When the (11-20) surface plane of breithauptite (NiSb) (P6_3/mmc, #194) (3.9 Å film) is calculated with DFT (PBE), the surface formation energy is 0.80 J m⁻². We ran PET-OMat-S (machine-learned potential) on the (001) CoNi2Si6 surface (Immm, #71) (17.0 Å film) and found that its surface formation energy is 1.32 J m⁻². We ran DFT (PBEsol) on the (11-20) ordered Mg0.5Hg0.5O surface (P3m1, #156) (6.7 Å film) and found that its surface formation energy is 0.44 J m⁻². When the (001) MoAl12 surface (Im-3, #204) (11.4 Å film) is calculated with PET-OMAD-S (machine-learned potential), the surface formation energy is 1.27 J m⁻². When the (100) surface of Ti3CN2 (C2/m) (9.0 Å film) is calculated with DFT (PBEsol), the surface formation energy is 3.56 J m⁻². We ran PET-OMat-S+D3(BJ) (machine-learned potential) on the (010) ordered In0.5Sc0.25Al0.25N surface (Cm, #8) (3.4 Å film) and found that its surface formation energy is 1.52 J m⁻². We ran MACE-MPA-0 (machine-learned potential) on the (0001) hexagonal VSi2 surface (4.2 Å film) and found that its surface formation energy is 1.83 J m⁻². When the (100) beta-NaFeO2-type LiGaS2 surface (9.8 Å film) is calculated with DFT (PBEsol), the surface formation energy is 0.55 J m⁻². We ran RPBE on the (11-20) BiRuO3 surface (R3c, #161) (8.7 Å film) (remark: doubtful: it includes the strain energy of another functional's geometry) and found that its surface formation energy is 0.74 J m⁻². We ran DFT (PBEsol) on the (100) IrPdSi2 surface (Pmn2_1, #31) (5.2 Å film) and found that its surface formation energy is 2.02 J m⁻². We ran DFT (PBEsol) on the (11-20) Sr2N surface (R-3m, #166) (9.6 Å film) (remark: doubtful: it includes the strain energy of another functional's geometry) and found that its surface formation energy is 0.64 J m⁻². When the (010) HfZr2N3 surface (Immm, #71) (6.8 Å film) is calculated with DFT (r2SCAN) (remark: doubtful: it includes the strain energy of another functional's geometry), the surface formation energy is 1.55 J m⁻².